Computed values

Compound; Case; Theory; Computed energy gap [eV]; measured
fcc aluminum; -1% [111] uniaxial strain; revPBE; 0.00; unstrained Al (Fm-3m): band gap = 0 eV (a metal, no gap)